Compound & Symmetry & Theory & Result \\
\hline
cubic CdKFr2F6 & Fm-3m & HSE06 & sizes of the largest moments within atomic spheres (F) 0.26 μB; sizes of the largest moments within atomic spheres (Cd) 0.22 μB \\
monoclinic Hf2K5F13 & C2/m & r2SCAN & electron mass (at 17° from a) 0.63 m_e; electron mass (across that direction) 0.65 m_e \\
orthorhombic AuYEuTe3 & Cmcm & r2SCAN+rVV10 & hole mass (along a) 2.8 m_e; hole mass (along c) 17 m_e; hole mass (along b) 33 m_e \\
tetragonal TaGeSi & P4/nmm & r2SCAN & colour CIELAB (L*) 72; colour CIELAB (a*) -1; colour CIELAB (b*) -4; colour CIELAB (C*) 5 \\